First-principles data

Q: What does DFT-PBEsol give for a gallium-on-tungsten substitution (Ga_{W}) in a sheet of WSe2 (1 in 12) (remark: doubtful: the moment doesn't fit the electron count, so bands are partly filled on this k-mesh)?
A: The total magnetization of the cell is 0.501 μB and the maximum local spin moment is 0.042 μB.

Q: What does DFT-PBE give for a neutral titanium vacancy (V_{Ti}) (4-fold site) in Ti2Ni2AlP (R3m, rhombohedral) (24-atom cell) (remark: doubtful)?
A: The total magnetization of the cell is 0.371 μB and the maximum local spin moment is 0.046 μB.